Calculated properties

Calculations on RhCuAl4 [P4/mcc] with PBEsol yield a density of states N(E) averaged over approximately E_F ± 0.4 eV of 0.396 states/eV per atom.
With HSE06, we obtain for SrMg2P2 [I4/mmm, No. 139] a ρ of 2.921 g/cc, an average nearest-neighbor distance ⟨d_NN⟩ of 2.738 Å, a unit cell dimension a of 4.147 Å, a c lattice constant of 13.10 Å and an average distance from the Mg site to its 4 nearest neighbors of 2.568 Å.
With r²SCAN, we obtain for Fe2CoNiPd4P4 [I-42m, No. 121] (+4.5% shear strain between [100] and [001]) (remark: without LO-TO splitting) a maximum zone-center phonon frequency (no LO-TO splitting) of 457 cm^-1.
Calculations on BaLiN [I4mm, No. 107] with SevenNet-l3i5 (machine-learned potential) yield a volume per atom of 20.3 Å^3/atom.
Calculations on F [P6_3/m, No. 176] (at 1 GPa) with rVV10 yield a theoretical minimum direct band gap of 2.760 eV.
With PBEsol, we obtain for TaNbWMo [F-43m] a bulk modulus of 250 GPa.
Calculations on Mg3Zn3GeSe8 [C2/m] with r2SCAN-L yield a density of states N(E) averaged over approximately E_F ± 0.4 eV of 0.253 states/eV per atom.
With rVV10, we obtain for Pt3Se4Te2 [C2/m] a formation energy of -0.34 eV atom⁻¹.
Measurements on unstrained Pd (Fm-3m) find a band gap of 0 eV (a metal, no gap). With HISS, we obtain for Pd (+1.5% biaxial strain in the (111) plane, other dimensions held) a theoretical band-gap energy of 0.00 eV.
Calculations on PtPd2Ga [P4/mmm] with PBEsol yield a formation energy of -0.46 eV atom⁻¹.
Calculations on HgAlTlSnBr4 [Cm, No. 8] with PBEsol yield a ρ of 5.966 g/cc, an average nearest-neighbor distance ⟨d_NN⟩ of 2.873 Å, a unit cell dimension a of 12.97 Å, a b of 4.358 Å, a c lattice constant of 9.359 Å and a β (conventional cell) of 113.7 °.
With vdW-DF-cx, we obtain for SrTe [R3m] a volume per atom of 36.8 Å^3/atom.
Calculations on Al3As2Sb [P3m1] with r²SCAN yield an electron effective mass of 0.21 m_e.
With r²SCAN, we obtain for WPt2Ni [I4/mmm, No. 139] (on the lattice of TaPt2Ni) a density of states N(E) averaged over approximately E_F ± 0.2 eV of 0.657 states/eV per atom, a mean magnitude of the group velocity on the Fermi surface of 3.562 10⁵ m/s, a maximum spin magnetic moment on a single atom of 0.000 μB, a direction-averaged ω_p of 4.154 eV, a Drude ħω_p (ab-plane component) of 4.543 eV and a free-carrier plasma energy in the c direction of 3.240 eV.
With HSE06, we obtain for IrN2 [P21/c] (+1.2% uniaxial strain along [010]) a unit cell dimension a of 4.794 Å, a b of 4.930 Å, a c lattice constant of 4.835 Å, a ρ of 13.45 g/cc, an average nearest-neighbor distance ⟨d_NN⟩ of 1.622 Å and a min. Ir–1NN distance of 2.030 Å.
Calculations on HfZrSnTe6 [P312, No. 149] with TASK yield a density of states N(E) averaged over approximately E_F ± 0.2 eV of 0.365 states/eV per atom.